First-principles data

r2SCAN meta-GGA predicts that Ti2NbWCo8 (Pmm2, no. 25) has a density of states within about 0.4 eV of the Fermi energy of 1.044 states/eV per atom, a near-EF spin polarization of -11.68 % and a highest spin magnetic moment among all atomic sites of 1.524 μ_B.